Computed values

r²SCAN+rVV10 run on monoclinic (P21/c) Hf0.5Zr0.5O2 with Ge on 3.12% of the cation sites and Ti on 3.12% of the cation sites, stress-free, one quasi-random Hf15Zr15GeTiO64 cell finished: mean Bader charge on Ge atoms = 2.51 e, mean Bader charge on Hf atoms = 2.72 e, mean Bader charge on Zr atoms = 2.68 e, mean Bader charge on Ti atoms = 2.35 e, mean Bader charge on O atoms = -1.34 e
r²SCAN+rVV10 run on gaseous methyltrioxorhenium (ReO3Me), O atom (bonded to Re; one of 3 alike), isolated gas-phase molecule finished: bonded O–Re distance = 1.70 Å
B3LYP-D4/C-PCM run on the first intermediate in the aqueous cleavage of the Si-N bond of Si(OH)3-NHSiH3 (a cluster model of silicon nitride) by HF2⁻, 3 further explicit waters, etchant at 1 mol/L, associative path; at this point: adduct finished: Si-N bond distance (bond to the leaving group) = 1.755 Å, Si–F bond distance (new bond) = 1.746 Å, angle between the newly formed bond and the leaving-group bond = 88 °
r²SCAN-D4//ωB97X-D3(BJ) run on the gas-phase dissociative ionization e⁻ + TiF(NH3) → TiF⁺ + NH3 + 2 e⁻ (remark: not checked against measurements; a ground state's spin is unsure) finished: thermochemical reaction threshold ΔE(0 K) = 8.14 eV
HSE06 run on bixbyite indium oxide, Ca_In defect, charge 0, spin 1/2, on the In site with 6 O at a mean 2.18 Å, about C1 symmetry, nucleus: Ca with 6 O at 2.27 to 2.42 Å, part of the defect, 2.42 Å from the atom with the most spin (remark: a lower, rearranged state exists) finished: calcium-43 NQCC = -4.22 MHz, η = 0.32, spin-up minus spin-down electron count in the atom's Voronoi cell = -0.002 electrons, local s-channel spin population (PAW-sphere projection) = -0.001 electrons, d-orbital spin population in the atom's PAW sphere = -0.002 electrons
r²SCAN run on In-Ga-Zn oxide (amorphous, 1:2:1 metal atomic ratio), Ga atom (bonded to 4 O; 3.61 Å from the defect) at an O vacancy (charge +2; the missing O was bonded to 2 In and 1 Ga; nearest metals Ga at 2.0 Å, In at 2.0 Å, In at 2.9 Å, In at 3.4 Å and Ga at 3.5 Å) (remark: such values missed their lab check; a learned potential made the glass; includes a lasting rearrangement of the glass) finished: ⁷¹Ga quadrupole coupling C_Q (eQV_zz/h) = 16.7 MHz, quadrupole asymmetry parameter η = 0.48
LAK + Boltzmann transport with a constant mean free path run on NaTl (space group Cmcm), r2SCAN structure, axes c < b < a (remark: the same calculation in r2SCAN missed its lab check; so anisotropic that a polycrystal's value can lie far from the mean) finished: 295 K Hall concentration (unsigned, from the mean Hall coefficient) = 12.4 ×10²² cm⁻³, Hall-effect mobility at 295 K per nm of carrier mean free path = 0.299 cm² V⁻¹ s⁻¹
r²SCAN+rVV10 run on originally pristine β-phase Si3N4(10-10) surface that has adsorbed 6.8 HCl per square nanometer, 1.32 nm² supercell (remark: a rebuilt layer, which a real surface needn't reach; from a provisional projection) finished: arithmetic mean of the Cl-Si ICOHP over added Cl atoms bonded to 1 Si = -7.42 eV, mean ICOBI per Cl–Si bond, added Cl with 1 Si neighbors = 0.85
rev-vdW-DF2 run on VAl3 (space group I4/mmm), (001) surface, outer planes as cut: Al2/AlV/Al2/AlV at depths of 0.0/2.1/4.1/6.2 Å, axes: 3.8 × 3.8 × 8.3 Å (remark: not checked against measurements) finished: surface energy (at mid-range chemical potentials) = 1.87 J/m², surface energy (Al-poor limit) = 2.07 J/m², surface energy (Al-rich limit) = 1.67 J/m²
r²SCAN-D4/SMD//B3LYP-D4 with 12 explicit outer waters run on the aqueous equilibrium [HfCl(H2O)7]³⁺ + Cl⁻ ⇌ [HfCl2(H2O)5]²⁺ + 2 H2O (remark: the same calculation in ωB97M-V/SMD missed its lab check; the method's mean absolute error on like measurements is 1.9 log units) finished: lg K for complex formation at 25 °C = 1.4
ωB97M-V//r²SCAN+rVV10 run on OH-terminated amorphous SiO2 (4.1 OH nm⁻²), reaction O-[C3H9Si]* + HfCp(OMe)3 → O-Hf(C5H5)(OMe)2* + [C3H9Si]OMe (HfCp(OMe)3 = (cyclopentadienyl)trimethoxohafnium) at a full inhibitor layer of (dimethylamino)trimethylsilane (bound by SiMe3(NMe2) + H* → SiC3H9* + C2H7N; 2.8 per nm²), less one molecule per cell,, surface cell area 1.45 nm² (remark: not checked against measurements; one patch of a glass that a learned potential made; the slab has a lower form) finished: reaction energy from the separated reactants to the adsorbed products = -0.33 eV
HSE06-D3(BJ)//r²SCAN+rVV10 run on hydroxylated monoclinic ZrO2(-111), with 4.5 bridging OH per nm², reaction O-H* + Mo(PhEt)2 → O-Mo(PhEt)(PhEt·H)* (Mo(PhEt)2 = bis(ethylbenzene)molybdenum), 1.33 nm² cell (remark: r2SCAN+rVV10 missed its lab check on barriers; a lower path may exist) finished: barrier height measured from the adsorbed state = 1.58 eV, transition-state level, with the zero of energy at the separated reactants = 0.15 eV
PBE0-D3(BJ)//ωB97X-D3(BJ) run on the gas-phase ion-pair formation e⁻ + SiHFBr2 → SiFBr2⁺ + H⁻ + e⁻ (remark: not checked against measurements) finished: thermochemical reaction threshold ΔE(0 K) = 11.10 eV
TASK run on missing O atom near the interface of amorphous SiO2 with amorphous InGaZnO4, 2-coordinated site (all Si) in amorphous SiO2, 4.1 Å away from interface 1 (remark: one site in one model; a metastable level in HSE06; not converged with the cell's size; the same calculation in HSE06 missed its lab check) finished: thermodynamic charge-state transition energy (+1/0) measured from the valence band top of amorphous InGaZnO4 = 1.84 eV
r²SCAN+rVV10 with HSE06 band edges run on ordered In0.75Al0.25As (space group P-43m, cubic), Si_i defect, ordered alloy, at the chemical-potential limit that minimizes the defect formation energy, μ_Si = 0 eV referenced to the element (remark: a lower state may be missing; the guest may have taken a host atom's site; an unsure finite-size correction; not checked against measurements) finished: charge-state +4 formation energy (EF at the VB maximum) = 1.34 eV
PBE0-D3(BJ)//ωB97X-D3(BJ) run on gas-phase SbHF2 fragmenting into SbHF and atomic fluorine (remark: not checked against measurements) finished: bond dissociation energy at 0 K = 4.50 eV